Simulation summary

Compound & System & Method & Remark & Ionization energy of occupied level 5, counted from the highest, degenerate levels grouped [eV] & Ionization energy of occupied level 6, counted from the highest, degenerate levels grouped [eV] \\
\hline
gaseous CO2 & name: carbon dioxide & G0W0@ωB97X-D3(BJ)//ωB97X-D3(BJ) & not checked against measurements & 34.3 & 35.9 \\